Ti5Hg2C3 [R-3m], (01-12)-oriented surface
functional: r²SCAN
electron work function: 4.02 eV

LaNi [Cmcm], (010)-oriented surface, without spin polarization
functional: r²SCAN
electron work function: 2.32 eV

Dy4Se3 [R-3m], (01-15)-oriented surface
functional: r2SCAN+rVV10
electron work function: 2.96 eV

TiIrGe [Ima2], (110) surface
functional: r²SCAN
electron work function: 4.33 eV

Zr2SiAsTe2 [P-4m2], (001)-oriented surface
functional: r2SCAN+rVV10
electron work function: 4.63 eV

LiPd7 [Fm-3m], (110)-oriented surface
functional: r²SCAN
electron work function: 4.64 eV

TaPd6Zn [P4/mmm], (112)-oriented surface
functional: r²SCAN
electron work function: 4.86 eV

MgPtIn [F-43m], (110)-oriented surface
functional: r2SCAN+rVV10
electron work function: 4.11 eV

Pt15AlSn4 [P4/mmm], (113)-oriented surface
functional: r²SCAN
electron work function: 4.94 eV

Mn2Pd3 [Cmmm], (010)-oriented surface
functional: r²SCAN
electron work function: 4.43 eV

Y2AuS [Cmcm], (010)-oriented surface
functional: r²SCAN
electron work function: 2.43 eV

Zr5BSb3 [P63/mcm], (0001)-oriented surface
functional: r²SCAN
electron work function: 3.25 eV

YZrPd6 [P4/mmm], (112)-oriented surface
functional: r²SCAN
electron work function: 4.35 eV

CeRu2CP [Cmcm], (112)-oriented surface
functional: r²SCAN
electron work function: 3.68 eV

ScReAl [Cmcm], (011)-oriented surface
functional: r²SCAN
electron work function: 3.82 eV

ScPd2In4 [P4/mmm], (112)-oriented surface
functional: r²SCAN
electron work function: 4.18 eV

Ba2W2N5 [P21/c], (100)-oriented surface
functional: r²SCAN
electron work function: 1.49 eV

HfZrO [P21/c], (102)-oriented surface
functional: r²SCAN
electron work function: 3.80 eV

Mg2IrSi [P63/mmc], (0001)-oriented surface
functional: r²SCAN
electron work function: 2.60 eV

La2Pd4Al3 [Cmce], (131)-oriented surface
functional: r²SCAN
electron work function: 3.72 eV

ZrCoP [Pnma], (013) surface, no spin
functional: PBEsol
electron work function: 3.87 eV

Co2Ga3 [P-3m1], (10-10)-oriented surface
functional: r²SCAN
electron work function: 4.35 eV

Zr3AsTe3 [P63/m], (10-10)-oriented surface
functional: PBEsol
electron work function: 4.85 eV

Sc2Zr3N4 [C2/m], (103)-oriented surface
functional: r²SCAN
electron work function: 2.68 eV